| Formula | Symmetry | Method | Volume [Å³/atom] |
|---|---|---|---|
| TaMnZn | Ama2 | RPBE | 14.4 |